First-principles data

* gaseous Co(tfac)2, tfac: trifluoroacetylacetonato: ωB97M(2)//PBE0-D3(BJ) energy of the doublet relative to the quartet 10.3 kJ/mol
* gaseous Co(HCOO)Cp: ωB97M-V//ωB97X-D3(BJ) energy of the doublet relative to the quartet 36.8 kJ/mol
* gaseous ReI4: ωB97M-V//PBE0-D3(BJ) (remark: a ground state's spin is unsure) energy of the doublet relative to the quartet 17.9 kJ/mol
* gaseous RuF3: ωB97M(2)//PBE0-D3(BJ) energy of the doublet relative to the quartet 33.1 kJ/mol